Simulation summary

Within r2SCAN, Na$_{2}$TlBO$_{3}$ [Pmmn] is found to have a magnetization M of 0.0 μB per atom.
Within r2SCAN+D4, the lithium zinc oxide Li$_{2}$ZnO$_{2}$ [P4$_{2}$/nmc] is found to have a magnetization M of 0.0 μB per atom.
Within r2SCAN, nickel carbodiimide (NiCN$_{2}$) [P6$_{3}$/mmc] is found to have a magnetization M of 0.0 μB per atom.
Within r2SCAN, intermetallic ScBe$_{12}$ [I4/mmm] is found to have a magnetization M of 0.0 μB per atom.